Calculated properties

Formula; System; Functional; Remark; Result
reaction N2H4* → 2 NH2* on Ru(0001) precovered with 1.3 PhEt per nm²; 1.59 nm² cell, PhEt: ethylbenzene; RPBE//rev-vdW-DF2; any barrier to entering the layer is left out; ETS relative to the gas-phase reactant -0.05 eV
the reaction MoO2Br2* → MoO2Br* + Br* on Mo(110) precovered with 3.6 C2H5 per nm²; 1.12 nm² cell; RPBE//rev-vdW-DF2; "the barrier may be too high, as the path starts above the reactants' lowest state; the saddle has no imaginary mode on a rigid slab; the layer rearranges into a higher form than its reference, and a lower one may exist"; "ETS relative to the gas-phase reactant -1.22 eV; ETS(covered) − ETS(clean), both relative to the gas phase 1.85 eV"
the reaction CH3OH* → CH2OH* + H* on Rh(111) precovered with 9.9 CO per nm²; 1.01 nm² cell; rev-vdW-DF2; "this method missed its lab check on clean surfaces' barriers; the barrier may be too high, as the path starts above the reactants' lowest state; any barrier to entering the layer is left out"; ETS relative to the gas-phase reactant 0.20 eV